When Ta (tantalum) [Im-3m] is calculated with RPBE + Boltzmann transport, the resistivity due to electron-phonon scattering at 295 K is 14.0 μΩ cm and the resistivity due to electron-phonon scattering at 373 K is 17.8 μΩ cm.